Simulation summary

4H-SiC, nearest-neighbor B(C)–Ga(Si) pair, 4H polytype, charge -1, spin 1/2, on the hexagonal site of Si and the quasi-cubic site of C, about Cs symmetry, nucleus: C with 3 Si at 1.85 to 1.86 Å and 1 Ga at 1.98 Å, 3.28 Å from the atom with the most spin, mean of 2 alike; DFT-HSE06; principal ¹³C hyperfine value (smallest in size): 4.43 MHz; principal ¹³C hyperfine value (middle in size): 4.56 MHz; principal ¹³C hyperfine value (largest in size): 21.9 MHz; core-polarization part of the isotropic ¹³C hyperfine coupling: -6.15 MHz
corundum (Al2O3), nearest-neighbor C(O)–C(O) pair, charge 0, spin 1, about C1 symmetry, nucleus: C with 1 C at 1.43 Å and 3 Al at 1.94 to 2.06 Å, part of the defect and with the most spin; DFT-HSE06; principal ¹³C hyperfine value (smallest in size): 17.1 MHz; principal ¹³C hyperfine value (middle in size): -19.2 MHz; principal ¹³C hyperfine value (largest in size): 49.6 MHz; core-polarization part of the isotropic ¹³C hyperfine coupling: -39.1 MHz
C (Fd-3m), Co on C's site, charge -2, spin 3/2, about Td symmetry, nucleus: C with 4 C at 1.54 Å, 3.56 Å from the atom with the most spin, mean of 6 alike; DFT-HSE06; principal ¹³C hyperfine value (smallest in size): 0.42 MHz; principal ¹³C hyperfine value (middle in size): -0.69 MHz; principal ¹³C hyperfine value (largest in size): -0.77 MHz; core-polarization part of the isotropic ¹³C hyperfine coupling: 0.04 MHz